First-principles data

| Formula | Space group | Theory | Result |
|---|---|---|---|
| orthorhombic CsHg₂ intermetallic | Imma | r²SCAN | first-neighbor distance r(Hg–Hg) 3.12 angstrom; d_NN(Cs–Hg) 3.80 angstrom |
| YNi5Al | Pnma | r²SCAN | first-neighbor distance r(Ni–Ni) 2.33 angstrom; d_NN(Ni–Al) 2.45 angstrom; d_NN(Y–Ni) 2.71 angstrom |
| RbMnPS4 | I4/mcm | r2SCAN+rVV10 | d_NN(P–S) 2.06 angstrom; d_NN(Mn–S) 2.45 angstrom; d_NN(Rb–S) 3.43 angstrom |
| orthorhombic MgInSn₃ intermetallic | Ama2 | r²SCAN | d_NN(In–Sn) 2.88 angstrom; first-neighbor distance r(Sn–Sn) 2.91 angstrom; d_NN(Mg–Sn) 2.93 angstrom |
| trigonal strontium titanium niobium oxide (Sr₃TiNb₂O₉) | P3̄m1 | r2SCAN+U | d_NN(Ti–O) 1.98 angstrom; d_NN(Nb–O) 2.00 angstrom; d_NN(Sr–O) 2.80 angstrom |
| orthorhombic Ta₂Nb₅Fe intermetallic | Pbam | r²SCAN | d_NN(Ta–Fe) 2.72 angstrom; first-neighbor distance r(Nb–Nb) 2.79 angstrom |
| V4AgGaC2 | P-6m2 | r²SCAN | d_NN(V–C) 1.99 angstrom; d_NN(V–Ga) 2.69 angstrom; d_NN(V–Ag) 2.87 angstrom |
| CsPd2Hg | R-3m | r²SCAN | d_NN(Pd–Hg) 2.73 angstrom; d_NN(Cs–Pd) 3.27 angstrom |
| tetragonal FePt₉In₂ intermetallic | P4/mmm | r²SCAN | d_NN(Fe–Pt) 2.72 angstrom; first-neighbor distance r(Pt–Pt) 2.72 angstrom; d_NN(Pt–In) 2.81 angstrom |
| Rb2KH3 | Immm | r2SCAN+rVV10 | d_NN(K–H) 2.84 angstrom; d_NN(Rb–H) 2.92 angstrom |
| triclinic C₁₉H₁₆FN₃O | P1̄ | r2SCAN+rVV10 | d_NN(C–H) 1.08 angstrom; d_NN(C–O) 1.24 angstrom; first-neighbor distance r(N–N) 1.29 angstrom; d_NN(C–F) 1.34 angstrom; first-neighbor distance r(C–C) 1.35 angstrom; d_NN(C–N) 1.35 angstrom |
| cubic Ca₃Pt₄Sn₄ intermetallic | I4̄3m | r²SCAN | d_NN(Pt–Sn) 2.50 angstrom; d_NN(Ca–Sn) 3.33 angstrom |
| monoclinic thallium lead manganese chloride (TlPbMnCl₅) | C2/c | r2SCAN+U+rVV10 | d_NN(Mn–Cl) 2.37 angstrom; d_NN(Pb–Cl) 2.78 angstrom; d_NN(Tl–Cl) 3.02 angstrom |
| tetragonal ordered HgTe₀.₅Se₀.₅ | P4̄m2 | r2SCAN+rVV10 | d_NN(Hg–Se) 2.69 angstrom; d_NN(Hg–Te) 2.80 angstrom |
| monoclinic rubidium terbium holmium telluride (Rb₃Tb₂HoTe₆) | C2/m | r2SCAN+rVV10 | d_NN(Ho–Te) 3.08 angstrom; d_NN(Tb–Te) 3.10 angstrom; d_NN(Rb–Te) 3.60 angstrom |
| tetragonal TaPd₄Zn₅ intermetallic | P4/mmm | r²SCAN | d_NN(Pd–Zn) 2.62 angstrom; d_NN(Ta–Zn) 2.80 angstrom |
| orthorhombic strontium calcium tin hydride (Sr₂CaSnH₂) | Cmcm | r2SCAN+rVV10 | d_NN(Ca–H) 2.26 angstrom; d_NN(Sr–H) 2.41 angstrom; d_NN(Sr–Sn) 3.46 angstrom |
| orthorhombic Ca₃Ni₂ intermetallic | Cmmm | r²SCAN | first-neighbor distance r(Ni–Ni) 2.29 angstrom; d_NN(Ca–Ni) 2.89 angstrom |
| triclinic calcium vanadium oxide (CaV₂O₄) | P1 | r2SCAN+U | d_NN(V–O) 1.93 angstrom; d_NN(Ca–O) 2.16 angstrom |
| HoErCF2 | P3m1 | r²SCAN | d_NN(Er–F) 2.35 angstrom; d_NN(Ho–F) 2.36 angstrom; d_NN(Er–C) 2.48 angstrom |
| orthorhombic strontium calcium germanide (SrCaGe₃) | Cmcm | r²SCAN | first-neighbor distance r(Ge–Ge) 2.49 angstrom; d_NN(Ca–Ge) 3.09 angstrom; d_NN(Sr–Ge) 3.35 angstrom |
| monoclinic CaGe₇N₁₀ | Pc | r²SCAN | d_NN(Ge–N) 1.78 angstrom; d_NN(Ca–N) 2.42 angstrom |
| monoclinic La₄AsTe₂S | P2/m | r2SCAN+rVV10 | d_NN(La–S) 2.97 angstrom; d_NN(La–As) 3.00 angstrom; d_NN(La–Te) 3.25 angstrom |
| orthorhombic lanthanum manganese silicide (LaMn₅Si₃) | Cmcm | r²SCAN | d_NN(Mn–Si) 2.40 angstrom; d_NN(La–Si) 3.14 angstrom |
| C14H17NO3 | Cc | r2SCAN+rVV10 | d_NN(H–O) 1.00 angstrom; d_NN(H–N) 1.02 angstrom; d_NN(C–H) 1.08 angstrom; d_NN(C–O) 1.24 angstrom; first-neighbor distance r(C–C) 1.39 angstrom |
| monoclinic K₆O₂S | C2/m | r2SCAN+rVV10 | d_NN(K–O) 2.52 angstrom; d_NN(K–S) 3.13 angstrom |
| tetragonal MnF₃ (manganese(III) fluoride) | P4₂/mnm | r2SCAN+U | d_NN(Mn–F) 1.83 angstrom |
| tetragonal LiPN₂ | P4₃2₁2 | r²SCAN | d_NN(P–N) 1.63 angstrom; d_NN(Li–N) 2.05 angstrom |
| HfZr2NiPd3As4 | Pm | r²SCAN | d_NN(Ni–As) 2.42 angstrom; d_NN(Pd–As) 2.49 angstrom; d_NN(Zr–As) 2.61 angstrom; d_NN(Hf–As) 2.72 angstrom |
| monoclinic Y₃Mg₃Ni₂ intermetallic | C2/m | r²SCAN | first-neighbor distance r(Ni–Ni) 2.55 angstrom; d_NN(Mg–Ni) 2.59 angstrom; d_NN(Y–Ni) 2.74 angstrom; d_NN(Y–Mg) 3.20 angstrom |
| Sr2La2CuTi3O12 | P4/mmm | r²SCAN | d_NN(Ti–O) 1.75 angstrom; d_NN(Cu–O) 1.93 angstrom; d_NN(La–O) 2.54 angstrom; d_NN(Sr–O) 2.56 angstrom |
| monoclinic W₂Fe₃Ir₄ intermetallic | C2/m | r²SCAN | first-neighbor distance r(Ir–Ir) 2.65 angstrom; d_NN(Fe–Ir) 2.67 angstrom; d_NN(W–Ir) 2.67 angstrom |